Computed values

Q: What does DFT-HSE06 give for Na(Zr) (next to 12 Al, 3 Y and 1 Zr) in YZr₃Al₈ [No. 156] (1 of 9 replaced) (remark: doubtful: it includes the strain energy of another functional's geometry)?
A: The substitution energy E_sub is 1.50 eV.

Task: estimate the DFT-r2SCAN result for Al(Ga) in KGaSb₄ [No. 62] (1 of 8 replaced).
Answer: substitution energy E_sub -0.01 eV

Task: estimate the DFT-r2SCAN result for Tl substituting for Al in Ca3AuAl3Ge2 [P31m] (1 in 9).
Answer: substitution energy E_sub 0.66 eV

Task: estimate the PET-OMat-S (machine-learned potential) result for S(Te) (3-fold site) in Fe₃Te₄ [No. 148] (1 of 16 replaced).
Answer: substitution energy E_sub -0.62 eV

Task: estimate the DFT (LDA) result for Se substituting for Te (site 1 of 3) in Sc4SiTe3 [P2/c] (1 in 12) (remark: doubtful: it includes the strain energy of another functional's geometry).
Answer: substitution energy E_sub -0.95 eV

Q: What does DFT (LDA) give for Cl(S) (site 7 of 8) in TiSn₃S₈ [No. 156] (1 of 24 replaced) (remark: doubtful: it includes the strain energy of another functional's geometry)?
A: The substitution energy E_sub is -0.29 eV.

Task: estimate the rev-vdW-DF2 result for Ti(Nb) (site 1 of 3) in Nb₅WC₂N₄ [No. 44] (1 of 10 replaced) (remark: doubtful: it includes the strain energy of another functional's geometry).
Answer: substitution energy E_sub -0.27 eV

Task: estimate the DFT-HSE06 result for Sn(Sb) (next to 2 Nb and 8 Ti) in Ti₈Nb₂CrSb₅ [No. 5] (1 of 10 replaced).
Answer: substitution energy E_sub 0.69 eV

Task: estimate the DFT-r2SCAN result for Zr(Hf) (site 2 of 4) in Hf₇TiC₈ [No. 166] (1 of 21 replaced).
Answer: substitution energy E_sub 0.18 eV

Task: estimate the r2SCAN+rVV10+SOC result for Sb(Te) (site 2 of 8) in MgCd₇Te₈ [No. 160] (1 of 24 replaced) (remark: doubtful: it includes the strain energy of another functional's geometry).
Answer: substitution energy E_sub 1.67 eV

Q: What does r2SCAN+D3(BJ) give for C(N) in SbN₂F₅ [No. 71] (1 of 8 replaced)?
A: The substitution energy E_sub is 4.54 eV.

Task: estimate the DFT-r2SCAN result for W(Ti) in Ti₂PtNiCu₂Al₂ [No. 115] (1 of 8 replaced).
Answer: substitution energy E_sub 2.10 eV

Q: What does DFT-r2SCAN give for Mo(Os) in Os₂B₃ [No. 194] (1 of 16 replaced) (remark: doubtful)?
A: The substitution energy E_sub is -0.81 eV.

Q: What does DFT (LDA) give for Sb substituting for Ti (site 3 of 3) in PbTi3O7 [P21/m] (1 in 12) (remark: doubtful: it includes the strain energy of another functional's geometry)?
A: The substitution energy E_sub is 7.61 eV.

Q: What does DFT-r2SCAN give for Cd(Cu) in Sc₄AgCu [No. 123] (1 of 4 replaced) (remark: doubtful)?
A: The substitution energy E_sub is -0.03 eV.

Q: What does DFT (LDA) give for Br(S) (site 4 of 4) in ZrMoS₄ [No. 164] (1 of 32 replaced) (remark: doubtful: it includes the strain energy of another functional's geometry)?
A: The substitution energy E_sub is 0.66 eV.

Q: What does r2SCAN+rVV10 give for Ni(Ru) in Ti₃Ru [No. 63] (1 of 8 replaced)?
A: The substitution energy E_sub is 0.97 eV.

Q: What does DFT-PBEsol give for Ti(Cr) in MgCr₂Te₄ [No. 141] (1 of 8 replaced)?
A: The substitution energy E_sub is -1.08 eV.

Q: What does rVV10 give for Ga(Si) in NbSiSe [No. 129] (1 of 8 replaced)?
A: The substitution energy E_sub is 0.45 eV.

Task: estimate the r2SCAN+SOC result for Ti(Zr) in Zr₆PtPd [No. 200] (1 of 24 replaced) (remark: doubtful: it includes the strain energy of another functional's geometry).
Answer: substitution energy E_sub 0.08 eV

Task: estimate the r2SCAN+SOC result for Ti substituting for Ta in Ta2Sn [I4/mmm] (1 in 18) (remark: doubtful: it includes the strain energy of another functional's geometry).
Answer: substitution energy E_sub -0.52 eV

Q: What does SOGGA give for As(Te) (next to 1 Hg and 3 Mg) in MgHg₃SeTe₃ [No. 160] (1 of 12 replaced)?
A: The substitution energy E_sub is 1.31 eV.

Task: estimate the rVV10 result for Cr(Mo) (site 2 of 2) in VMo₂TaS₈ [No. 25] (1 of 4 replaced).
Answer: substitution energy E_sub 0.72 eV

Q: What does TM give for Sn(Si) in orthorhombic BeSiN₂ [No. 33] (1 of 8 replaced) (remark: doubtful: it includes the strain energy of another functional's geometry)?
A: The substitution energy E_sub is 4.27 eV.

Q: What does r2SCAN+rVV10 give for Ni substituting for Co in CaRuCoSi2 [I-4m2] (1 in 5)?
A: The substitution energy E_sub is -0.47 eV.

Q: What does DFT-PBEsol give for Sc(Y) in Y₃Ni₂AuIn₃ [No. 157] (1 of 9 replaced)?
A: The substitution energy E_sub is 0.31 eV.

Q: What does r2SCAN+SOC give for Pt(Al) in Ta₃AlC₂ [No. 194] (1 of 8 replaced) (remark: doubtful: it includes the strain energy of another functional's geometry)?
A: The substitution energy E_sub is 0.47 eV.

Q: What does DFT-r2SCAN give for La(Sc) (14-fold site) in Sc₃VRu₄ [No. 123] (1 of 12 replaced) (remark: doubtful)?
A: The substitution energy E_sub is 1.95 eV.

Q: What does r2SCAN+rVV10 give for As substituting for P (site 3 of 3) in Ga4Al3P7 [R3] (1 in 21)?
A: The substitution energy E_sub is 0.19 eV.

Task: estimate the DFT-HSE06 result for Zr(Ti) in Ti₃Ir₂Sn₃ [No. 189] (1 of 9 replaced).
Answer: substitution energy E_sub -0.22 eV

Task: estimate the DFT-PBEsol result for Zn(Ag) in AgCuIn₂Te₄ [No. 121] (1 of 4 replaced).
Answer: substitution energy E_sub 0.03 eV

Q: What does DFT-PBEsol give for Ta(Ga) in chalcopyrite AgGaS₂ (1 of 10 replaced)?
A: The substitution energy E_sub is 1.51 eV.